Crystal & Space group & System & Method & Remark & Result \\
\hline
Ir$_4$Si$_5$ & P2$_1$/m, #11 & p-type transport & r2SCAN with spin–orbit coupling & The undoped crystal's own electrons and holes change the coefficient by 10 μV/K or more up to 10²¹ per cm³ at 300 K, up to 10²¹ at 600 K and up to 10²¹ at 900 K, and the second set's often at heavier doping and lower temperature too. Those values, of which some even have their sign reversed, hang on the overlap, and on giving electrons and holes the same relaxation time. HSE06 gives these bands no gap & Seebeck coefficient at 600 K (doping 1e+18 per cm³) -3 μV/K; Seebeck coefficient at 600 K (doping 1e+19 per cm³) -3 μV/K; Seebeck coefficient at 600 K (doping 1e+20 per cm³) -3 μV/K; Seebeck coefficient at 600 K (doping 1e+21 per cm³) -5 μV/K \\
H$_7$K$_2$O$_9$P$_3$ & P$\bar{1}$, #2 & p-type transport & HSE06 with spin–orbit coupling & The holes are so heavy that they may hop rather than move in bands, which the calculation assumes & Seebeck coefficient at 600 K (doping 1e+18 per cm³) 782 μV/K; Seebeck coefficient at 600 K (doping 1e+19 per cm³) 583 μV/K; Seebeck coefficient at 600 K (doping 1e+20 per cm³) 385 μV/K; Seebeck coefficient at 600 K (doping 1e+21 per cm³) 186 μV/K \\
Hf7TiO16 & P1 & holes & HSE06 with spin–orbit coupling & - & Seebeck coefficient at 600 K (doping 1e+18 per cm³) 746 μV/K; Seebeck coefficient at 600 K (doping 1e+19 per cm³) 548 μV/K; Seebeck coefficient at 600 K (doping 1e+20 per cm³) 353 μV/K; Seebeck coefficient at 600 K (doping 1e+21 per cm³) 175 μV/K \\
S$_6$Sb$_3$Y & P2$_1$/m, #11 & p-type transport & HSE06 with spin–orbit coupling & - & Seebeck coefficient at 600 K (doping 1e+18 per cm³) 614 μV/K; Seebeck coefficient at 600 K (doping 1e+19 per cm³) 415 μV/K; Seebeck coefficient at 600 K (doping 1e+20 per cm³) 218 μV/K; Seebeck coefficient at 600 K (doping 1e+21 per cm³) 43 μV/K \\
tetragonal Na$_3$PS$_4$ & - & conduction electrons & HSE06 with spin–orbit coupling & - & Seebeck coefficient at 600 K (doping 1e+18 per cm³) -516 μV/K; Seebeck coefficient at 600 K (doping 1e+19 per cm³) -320 μV/K; Seebeck coefficient at 600 K (doping 1e+20 per cm³) -141 μV/K; Seebeck coefficient at 600 K (doping 1e+21 per cm³) -44 μV/K \\
InAl2As3 & Cc & electrons & r2SCAN with spin–orbit coupling & - & Seebeck coefficient at 600 K (doping 1e+18 per cm³) -543 μV/K; Seebeck coefficient at 600 K (doping 1e+19 per cm³) -351 μV/K; Seebeck coefficient at 600 K (doping 1e+20 per cm³) -185 μV/K; Seebeck coefficient at 600 K (doping 1e+21 per cm³) -82 μV/K \\
AlCaN$_3$Si & P2$_1$, #4 & conduction electrons & r2SCAN with spin–orbit coupling & - & Seebeck coefficient at 600 K (doping 1e+18 per cm³) -612 μV/K; Seebeck coefficient at 600 K (doping 1e+19 per cm³) -414 μV/K; Seebeck coefficient at 600 K (doping 1e+20 per cm³) -222 μV/K; Seebeck coefficient at 600 K (doping 1e+21 per cm³) -75 μV/K \\
C$_2$CaO$_4$ & Pmna, #53 & conduction electrons & HSE06 with spin–orbit coupling & - & Seebeck coefficient at 600 K (doping 1e+18 per cm³) -776 μV/K; Seebeck coefficient at 600 K (doping 1e+19 per cm³) -578 μV/K; Seebeck coefficient at 600 K (doping 1e+20 per cm³) -379 μV/K; Seebeck coefficient at 600 K (doping 1e+21 per cm³) -178 μV/K \\
Zn3BeS4 & I-42m & electrons & HSE06 with spin–orbit coupling & - & Seebeck coefficient at 600 K (doping 1e+18 per cm³) -408 μV/K; Seebeck coefficient at 600 K (doping 1e+19 per cm³) -220 μV/K; Seebeck coefficient at 600 K (doping 1e+20 per cm³) -107 μV/K \\
NH$_4$VO$_2$(SO$_4$)·3H$_2$O & P2$_1$, #4 & conduction electrons & HSE06 with spin–orbit coupling & The electrons are so heavy that they may hop rather than move in bands, which the calculation assumes & Seebeck coefficient at 600 K (doping 1e+18 per cm³) -789 μV/K; Seebeck coefficient at 600 K (doping 1e+19 per cm³) -590 μV/K; Seebeck coefficient at 600 K (doping 1e+20 per cm³) -392 μV/K; Seebeck coefficient at 600 K (doping 1e+21 per cm³) -189 μV/K \\
CsO$_{12}$P$_3$Th$_2$ & C2/c, #15 & conduction electrons & r2SCAN with spin–orbit coupling & The electrons are so heavy that they may hop rather than move in bands, which the calculation assumes & Seebeck coefficient at 600 K (doping 1e+18 per cm³) -824 μV/K; Seebeck coefficient at 600 K (doping 1e+19 per cm³) -626 μV/K; Seebeck coefficient at 600 K (doping 1e+20 per cm³) -427 μV/K; Seebeck coefficient at 600 K (doping 1e+21 per cm³) -226 μV/K \\
As$_4$ClKO$_6$ & P6/mmm, #191 & conduction electrons & HSE06 with spin–orbit coupling & - & Seebeck coefficient at 600 K (doping 1e+18 per cm³) -678 μV/K; Seebeck coefficient at 600 K (doping 1e+19 per cm³) -480 μV/K; Seebeck coefficient at 600 K (doping 1e+20 per cm³) -288 μV/K; Seebeck coefficient at 600 K (doping 1e+21 per cm³) -126 μV/K \\
perovskite BaS$_3$Zr & - & conduction electrons & r2SCAN with spin–orbit coupling & - & Seebeck coefficient at 600 K (doping 1e+18 per cm³) -632 μV/K; Seebeck coefficient at 600 K (doping 1e+19 per cm³) -436 μV/K; Seebeck coefficient at 600 K (doping 1e+20 per cm³) -248 μV/K; Seebeck coefficient at 600 K (doping 1e+21 per cm³) -82 μV/K \\
Cl$_8$Hg$_2$PdRb$_2$ & C2/m, #12 & conduction electrons & r2SCAN with spin–orbit coupling & - & Seebeck coefficient at 600 K (doping 1e+18 per cm³) -730 μV/K; Seebeck coefficient at 600 K (doping 1e+19 per cm³) -531 μV/K; Seebeck coefficient at 600 K (doping 1e+20 per cm³) -332 μV/K; Seebeck coefficient at 600 K (doping 1e+21 per cm³) -122 μV/K \\
MgZn2(AsO4)2 & P21/c & electrons & r2SCAN with spin–orbit coupling & - & Seebeck coefficient at 600 K (doping 1e+18 per cm³) -463 μV/K; Seebeck coefficient at 600 K (doping 1e+19 per cm³) -268 μV/K; Seebeck coefficient at 600 K (doping 1e+20 per cm³) -103 μV/K \\
CaSe$_3$Sr$_2$ & P$\bar{3}$m1, #164 & conduction electrons & r2SCAN with spin–orbit coupling & - & Seebeck coefficient at 600 K (doping 1e+18 per cm³) -582 μV/K; Seebeck coefficient at 600 K (doping 1e+19 per cm³) -385 μV/K; Seebeck coefficient at 600 K (doping 1e+20 per cm³) -196 μV/K; Seebeck coefficient at 600 K (doping 1e+21 per cm³) -61 μV/K \\
AlKMo$_2$O$_8$ & P$\bar{3}$m1, #164 & p-type transport & r2SCAN with spin–orbit coupling & - & Seebeck coefficient at 600 K (doping 1e+18 per cm³) 783 μV/K; Seebeck coefficient at 600 K (doping 1e+19 per cm³) 585 μV/K; Seebeck coefficient at 600 K (doping 1e+20 per cm³) 388 μV/K; Seebeck coefficient at 600 K (doping 1e+21 per cm³) 203 μV/K \\
N$_7$P$_3$Sr$_3$ & P2/c, #13 & conduction electrons & r2SCAN with spin–orbit coupling & - & Seebeck coefficient at 600 K (doping 1e+18 per cm³) -729 μV/K; Seebeck coefficient at 600 K (doping 1e+19 per cm³) -531 μV/K; Seebeck coefficient at 600 K (doping 1e+20 per cm³) -335 μV/K; Seebeck coefficient at 600 K (doping 1e+21 per cm³) -147 μV/K \\
AsCoS & Pmn2$_1$, #31 & p-type transport & HSE06 with spin–orbit coupling & - & Seebeck coefficient at 600 K (doping 1e+18 per cm³) 528 μV/K; Seebeck coefficient at 600 K (doping 1e+19 per cm³) 332 μV/K; Seebeck coefficient at 600 K (doping 1e+20 per cm³) 153 μV/K; Seebeck coefficient at 600 K (doping 1e+21 per cm³) 37 μV/K \\
B$_2$CaHfO$_6$ & R$\bar{3}$, #148 & p-type transport & r2SCAN with spin–orbit coupling & - & Seebeck coefficient at 600 K (doping 1e+18 per cm³) 787 μV/K; Seebeck coefficient at 600 K (doping 1e+19 per cm³) 589 μV/K; Seebeck coefficient at 600 K (doping 1e+20 per cm³) 391 μV/K; Seebeck coefficient at 600 K (doping 1e+21 per cm³) 199 μV/K \\
In(NO3)3 & Cc & holes & HSE06 with spin–orbit coupling & The holes are so heavy that they may hop rather than move in bands, which the calculation assumes & Seebeck coefficient at 600 K (doping 1e+18 per cm³) 756 μV/K; Seebeck coefficient at 600 K (doping 1e+19 per cm³) 558 μV/K; Seebeck coefficient at 600 K (doping 1e+20 per cm³) 358 μV/K; Seebeck coefficient at 600 K (doping 1e+21 per cm³) 150 μV/K \\
BiGaMg$_2$O$_6$ & R3, #146 & conduction electrons & HSE06 with spin–orbit coupling & - & Seebeck coefficient at 600 K (doping 1e+18 per cm³) -458 μV/K; Seebeck coefficient at 600 K (doping 1e+19 per cm³) -264 μV/K; Seebeck coefficient at 600 K (doping 1e+20 per cm³) -102 μV/K \\
Cu$_2$SSe$_2$Si & Cmc2$_1$, #36 & conduction electrons & HSE06 with spin–orbit coupling & - & Seebeck coefficient at 600 K (doping 1e+18 per cm³) -632 μV/K; Seebeck coefficient at 600 K (doping 1e+19 per cm³) -435 μV/K; Seebeck coefficient at 600 K (doping 1e+20 per cm³) -244 μV/K; Seebeck coefficient at 600 K (doping 1e+21 per cm³) -88 μV/K \\
Ba2DySbO6 & Fm-3m & electrons & r2SCAN with spin–orbit coupling & - & Seebeck coefficient at 600 K (doping 1e+18 per cm³) -479 μV/K; Seebeck coefficient at 600 K (doping 1e+19 per cm³) -286 μV/K; Seebeck coefficient at 600 K (doping 1e+20 per cm³) -138 μV/K; Seebeck coefficient at 600 K (doping 1e+21 per cm³) -72 μV/K \\